{"compound": "InGaZnO₄ quenched into the amorphous state at 270 K ps⁻¹", "system": "O atom (bonded to 2 In, 1 Ga and 1 Zn; 1.67 Å from the defect) at interstitial H (charge +1; as a hydroxyl; nearest metals Ga at 2.5 Å, Ga at 2.6 Å, Ga at 2.7 Å, In at 2.8 Å and Zn at 2.8 Å)", "method": "LAK on r²SCAN geometries", "remark": "such values missed their lab check; a learned potential made the glass", "quadrupole coupling C_Q of ¹⁷O [MHz]": -3.85}